IrCl(CO)3* → IrCl(CO)2* + CO* on CH3-precovered Ir(111) (5.8 CH3/nm²), A = 1.03 nm² / optB88-vdW//rev-vdW-DF2 (remark: the same calculation in rev-vdW-DF2 missed its lab check on clean surfaces' barriers; the saddle has no imaginary mode on a rigid slab; the layer rearranges into a higher form than its reference, and a lower one may exist) / energy of the transition state relative to the gas-phase reactant -1.84 eV / energy of the transition state less that on the clean surface, both relative to the gas 1.37 eV
the reaction HCOOH* → CHOH* + O* on Mo(321) precovered with 6.3 Br per nm², 1.11 nm² cell / rev-vdW-DF2 (remark: this method missed its lab check on clean surfaces' barriers; any barrier to entering the layer is left out) / energy of the transition state relative to the gas-phase reactant -0.54 eV